DFT results

1. BiSbS2Te [P2/m]: r²SCAN+D3(BJ) (remark: doubtful: the cell and its end members may not have kept one structure) energy of mixing from Bi2S2Te and Sb2S2Te in the R-3m structure -0.056 meV/atom